Computed values

Compound; Case; Functional; Entropy relative to the separated reactants at 298 K and 1 bar [J/(mol K)]; Hirshfeld group charge Q of the atoms originating from the first reactant [e]; Excess of spin-up over spin-down electrons on the first reactant's atoms
NiCl2···CH3OH precursor complex on the gas-phase protolysis pathway to Ni(CH3O)Cl + HCl; triplet; ωB97X-D3(BJ); -124.9; -0.23; 1.94